According to rev-vdW-DF2, an ordered monolayer of the phosphonic acid C6H7O3P (R-PO(OH)2 → RPO3H* + ½ H2, R = phenyl) on pristine Cu(111) (4.55 molecules per nm², 2 per cell) (remark: this kind of calculation missed its lab check; such changes were mostly too negative) has an overlayer-induced change in work function ΔW of -1.20 eV.